Calculated properties

Calculations on a freestanding sheet of ordered W<sub>0.5</sub>Mo<sub>0.5</sub>S<sub>2</sub> with PBEsol yield an IP of 5.70 eV.
Calculations on ScGe2SbTe5 (space group P3m1) with PBE yield a hole eff. mass (directional harmonic avg.) of 0.117 m0.
Calculations on NaSb (space group P4/mmm, no. 123) (on the lattice of NaBi) with PBEsol+SOC yield a density of electronic states g(E) within roughly 0.2 eV on either side of the Fermi level of 0.375 states/eV per atom and a mean carrier speed at the Fermi energy of 9.558 10⁵ m/s.
In experiments on unstrained SiC (cubic, F-43m), the smallest direct gap is 6.0 eV (300 K). With PBE, we obtain for 2H-SiC (space group P63mc) (+0.5% biaxial strain in the (0001) plane) a calculated E<sub>g</sub> (direct) of 3.877 eV.